Calculated properties

Q: What does DFT-r2SCAN give for cubic zirconium nitride (ZrN) (space group Fm-3m) (under a constant hydrostatic pressure of 8 GPa, in tension along [111], other stresses relaxed, stress and strain counted from the hydrostatic state) (remark: past the first instability in r2SCAN)?
A: The minimum Zr–N distance at maximum stress among atoms that are neighbors in the unstrained crystal is 2.56 Å and the maximum Zr–N bond length at peak stress (bonds as defined in the unstrained crystal) is 2.56 Å.